Computed values

| Compound | Symmetry | Theory | Remark | Energy to give off solid Y [eV per Y atom] |
|---|---|---|---|---|
| YIr3 | R-3m | r²SCAN | the crystal is unstable | 2.57 |